Calculated properties

At the r²SCAN+U level, the (051) facet of calcium vanadium oxide (CaV4O6) (P21/m, #11) (remark: with the H2O and NH3 split) shows a cation-site adsorption energy of H2O relative to that of NH3 of -0.96 eV.
According to r2SCAN meta-GGA, the (100) facet of rock-salt BaO (on: cation) (remark: with the H2O and NH3 split) has a cation-site adsorption energy of H2O relative to that of NH3 of -0.90 eV.
At the r2SCAN meta-GGA level, the (010) facet of brownmillerite Sr2In2O5 (remark: with the H2O and NH3 split) shows a cation-site adsorption energy of H2O relative to that of NH3 of -0.74 eV.